Relaxed structures from a DFT study of the recoil ejection of F from the surface of initially bare Mo(100), then modified (added F: 5.1 per nm²)

They can include metastable forms, forms that only their symmetry keeps from distorting, and reference structures, such as a clean host or a free molecule. Many lattices were held, and may come from another functional. Learned potentials proposed many of the starting structures, and made any amorphous part.

A slab (4 F and 56 Mo atoms, net moment 9.5 μB), relaxed in r2SCAN with the first 16 atoms held:
60
Lattice="8.8926 0 0 0 8.8926 0 0 0 24.8" pbc="T T F"
Mo 2.223 0 2
Mo 6.67 0 2
Mo 0 2.223 2
Mo 4.446 2.223 2
Mo 2.223 4.446 2
Mo 6.67 4.446 2
Mo 0 6.67 2
Mo 4.446 6.67 2
Mo 0 0 3.572
Mo 4.446 0 3.572
Mo 2.223 2.223 3.572
Mo 6.67 2.223 3.572
Mo 0 4.446 3.572
Mo 4.446 4.446 3.572
Mo 2.223 6.67 3.572
Mo 6.67 6.67 3.572
Mo 2.223 0 5.11
Mo 6.67 -0.001 5.11
Mo 0 2.223 5.11
Mo 4.446 2.223 5.11
Mo 2.223 4.446 5.11
Mo 6.669 4.447 5.11
Mo 0 6.67 5.11
Mo 4.447 6.669 5.11
Mo 0 0 6.718
Mo 4.446 0 6.724
Mo 2.223 2.223 6.718
Mo 6.67 2.223 6.724
Mo 0 4.446 6.724
Mo 4.446 4.446 6.718
Mo 2.223 6.67 6.724
Mo 6.669 6.669 6.718
Mo 2.209 0.013 8.247
Mo 0.014 2.21 8.247
Mo 4.433 2.237 8.248
Mo 2.237 4.433 8.248
Mo 6.656 4.46 8.248
Mo 4.46 6.656 8.247
Mo 8.879 6.683 8.247
Mo 6.683 8.879 8.247
Mo 4.446 0 9.836
Mo 6.67 2.223 9.836
Mo 0 4.447 9.836
Mo 2.223 6.669 9.836
Mo 0 0 9.897
Mo 2.223 2.224 9.896
Mo 4.447 4.446 9.897
Mo 6.669 6.67 9.897
Mo 6.649 0.021 11.295
Mo 4.465 2.203 11.295
Mo 8.872 2.242 11.295
Mo 6.69 4.427 11.295
Mo 2.204 4.466 11.295
Mo 0.02 6.648 11.295
Mo 4.425 6.689 11.295
Mo 2.243 8.874 11.295
F 5.557 1.111 12.773
F 7.781 3.334 12.773
F 1.111 5.557 12.773
F 3.334 7.781 12.772
